{"compound": "SiHCl(ads) → SiH(ads) + Cl(ads) on the Rh(211) surface", "method": "r²SCAN+rVV10//rev-vdW-DF2", "remark": "the same calculation in rev-vdW-DF2 missed its lab check; no saddle, as the path falls straight to the products; the slab's lower magnetic state isn't used", "E_max(proposed path) − E(adsorbed reactant) [eV]": 0.08}
{"compound": "*Al(CH3)Cl2 → *Al(CH3)Cl + *Cl on the Al/Rh-terminated RhAl(110) facet", "method": "rev-vdW-DF2", "remark": "this method missed its lab check; no saddle was found on the path", "E_max(proposed path) − E(adsorbed reactant) [eV]": 0.01, "barrier along the proposed path, relative to the gas-phase reactant [eV]": -1.81}
{"compound": "reaction Sc(C2H4)Cp2* → ScCp2* + C2H4* on Al/Sc-terminated Al3Sc(111)", "method": "optB88-vdW//rev-vdW-DF2", "remark": "the same calculation in rev-vdW-DF2 missed its lab check; an earlier saddle may be higher; no saddle was found on the path", "E_max(proposed path) − E(adsorbed reactant) [eV]": 0.21}
{"compound": "reaction Ta(N(CH3)2)3(NH)* → Ta(N(CH3)2)2(NH)* + N(CH3)2* on N-terminated ε-TaN(10-11)", "method": "rev-vdW-DF2", "remark": "this method missed its lab check; no saddle was found on the path", "E_max(proposed path) − E(adsorbed reactant) [eV]": 0.43}
{"compound": "the reaction ZnCl* → Zn* + Cl* on Co(0001)", "method": "rev-vdW-DF2", "remark": "this method missed its lab check; no saddle was found on the path", "E_max(proposed path) − E(adsorbed reactant) [eV]": 0.13}
{"compound": "the reaction W((CH3)3CN)2* → W((CH3)3CN)* + (CH3)3CN* on W(110)", "method": "RPBE//rev-vdW-DF2", "remark": "no saddle, and the path may rise further", "E_max(proposed path) − E(adsorbed reactant) [eV]": 1.13}
{"compound": "the reaction SiH3Br* → SiH2Br* + H* on Mo(110)", "method": "optB88-vdW//rev-vdW-DF2", "remark": "the same calculation in rev-vdW-DF2 missed its lab check; it probably has a faster way to split; no saddle was found on the path", "E_max(proposed path) − E(adsorbed reactant) [eV]": 0.00, "barrier along the proposed path, relative to the gas-phase reactant [eV]": -2.37}
{"compound": "Al(CH3)ClI(ads) → Al(CH3)I(ads) + Cl(ads) on Al-terminated Al3Ta(110)", "method": "r²SCAN+rVV10//rev-vdW-DF2", "remark": "the same calculation in rev-vdW-DF2 missed its lab check; no saddle was found on the path; the top lies below the separated reactants or products", "E_max(proposed path) − E(adsorbed reactant) [eV]": 0.40, "barrier along the proposed path, relative to the gas-phase reactant [eV]": -1.83}
{"compound": "the reaction Al(CH3CH(CH2)CH3)2(acac)* → Al(CH3CH(CH2)CH3)2* + acac* on Al/Ir-terminated IrAl(110)", "system": "acac: acetylacetonate", "method": "optB88-vdW//rev-vdW-DF2", "remark": "the same calculation in rev-vdW-DF2 missed its lab check; an earlier saddle may be higher; no saddle, and the path may rise further", "E_max(proposed path) − E(adsorbed reactant) [eV]": 0.49, "barrier along the proposed path, relative to the gas-phase reactant [eV]": -1.49}
{"compound": "dissociation of adsorbed SiI2OH into adsorbed SiI2 and OH on the Si-terminated (112) surface of tetragonal WSi2", "method": "RPBE//rev-vdW-DF2", "remark": "no saddle, as the path falls straight to the products", "E_max(proposed path) − E(adsorbed reactant) [eV]": 0.08}
{"compound": "H loss from SiH3N(C(CH3)(NCH3))(CH3)* to give SiH2N(C(CH3)(NCH3))(CH3)* + H* on the Ru/Si-terminated (110) facet of RuSi (CsCl prototype)", "method": "optB88-vdW//rev-vdW-DF2", "remark": "the same calculation in rev-vdW-DF2 missed its lab check; it probably has a faster way to split; no saddle was found on the path", "E_max(proposed path) − E(adsorbed reactant) [eV]": 0.50, "barrier along the proposed path, relative to the gas-phase reactant [eV]": -1.72}
{"compound": "SiO(ads) → O(ads) + Si(ads) on Ru(0001) with 15.7 Si atoms per nm² preadsorbed", "system": "cell cross-section 1.02 nm^2", "method": "RPBE//rev-vdW-DF2", "remark": "the layer is metastable; a lower path, on which other bonds change too, may exist; no saddle was found on the path", "E_max(proposed path) − E(adsorbed reactant) [eV]": 0.83, "ΔE from the separately adsorbed products to the top of the proposed path [eV]": 0.57, "barrier along the proposed path, relative to the gas-phase reactant [eV]": -1.22, "shift in the gas-referenced energy maximum of the proposed path relative to the clean surface [eV]": 0.22}